Within DFT-PBEsol, TiNbSi2 (Pmmm) (+3% uniaxial strain along [010], other dimensions held) is found to have an electronic DOS in a window of about ±0.2 eV centered on the Fermi energy of 0.614 states/eV per atom and an average Fermi velocity of 4.461 10⁵ m/s.
Within WC, SnMoO4F2 (Pmmm) (at 4 GPa) is found to have an electronic DOS in a window of about ±0.2 eV centered on the Fermi energy of 0.234 states/eV per atom.
rhombohedral titanium bismuth iron oxide TiBiFe₂O₆ (R3) ((0001) in-plane biaxial strain of +3%) was studied in DFT-PBEsol (remark: doubtful: the average over energy may be far from the value at the Fermi level itself, and can even change the other way), where its electronic DOS in a window of about ±0.2 eV centered on the Fermi energy equals 0.745 states/eV per atom.
tetragonal lanthanum ruthenium aluminum oxide La₂RuAlO₆ (P4/mmm) was studied in rev-vdW-DF2, where its electronic DOS in a window of about ±0.2 eV centered on the Fermi energy equals 0.343 states/eV per atom, its near-EF spin polarization equals -10.69 % and its maximum local spin moment equals 0.287 μ_B.
Within DFT-r2SCAN, orthorhombic hafnium molybdenum nitride Hf₃MoN₂ (Amm2) (+1.2% strain applied along the [001] axis) is found to have an electronic DOS in a window of about ±0.2 eV centered on the Fermi energy of 0.462 states/eV per atom.
orthorhombic Fe₂PtNi intermetallic (Cmmm) was studied in DFT-r2SCAN, where its electronic DOS in a window of about ±0.2 eV centered on the Fermi energy equals 0.571 states/eV per atom, its average Fermi velocity equals 4.910 10⁵ m/s, its near-EF spin polarization equals -51.44 % and its maximum local spin moment equals 3.005 μ_B.
delta-tantalum nitride (Fm-3m) was studied in DFT (LDA) (remark: doubtful), where its electronic DOS in a window of about ±0.2 eV centered on the Fermi energy equals 0.354 states/eV per atom.
Within rSCAN, Au (gold) is found to have an electronic DOS in a window of about ±0.2 eV centered on the Fermi energy of 0.270 states/eV per atom and an average Fermi velocity of 14.26 10⁵ m/s.
orthorhombic PtNi₃Al₄ intermetallic (Cmmm) was studied in DFT-r2SCAN, where its electronic DOS in a window of about ±0.2 eV centered on the Fermi energy equals 0.356 states/eV per atom.
TiN (titanium nitride) (lattice fixed to that of ZrN) was studied in PW91, where its electronic DOS in a window of about ±0.2 eV centered on the Fermi energy equals 0.616 states/eV per atom and its average Fermi velocity equals 5.232 10⁵ m/s.
Within DFT-PBE, orthorhombic titanium tantalum niobium nitride TiTaNbN₃ (Imm2) ([010]–[100] shear strain: +1.2%) is found to have an electronic DOS in a window of about ±0.2 eV centered on the Fermi energy of 0.424 states/eV per atom.
Within DFT (LDA), Fe5Cu3 (I4/mmm) is found to have an electronic DOS in a window of about ±0.2 eV centered on the Fermi energy of 0.826 states/eV per atom, a near-EF spin polarization of -57.75 % and a maximum local spin moment of 2.679 μ_B.
orthorhombic titanium tungsten silicide TiWSi₄ (F222) was studied in SCAN, where its electronic DOS in a window of about ±0.2 eV centered on the Fermi energy equals 0.292 states/eV per atom.
rhombohedral Ag₃Cu₂NiSn₂ intermetallic (R3m) was studied in LAK, where its electronic DOS in a window of about ±0.2 eV centered on the Fermi energy equals 0.345 states/eV per atom.
monoclinic PtNbS₂Se₂ (P2/m) was studied in PBE+D3(BJ), where its electronic DOS in a window of about ±0.2 eV centered on the Fermi energy equals 0.648 states/eV per atom.
Within vdW-DF-C09, orthorhombic Ni₂AuSn intermetallic (Cmcm) is found to have an electronic DOS in a window of about ±0.2 eV centered on the Fermi energy of 0.540 states/eV per atom.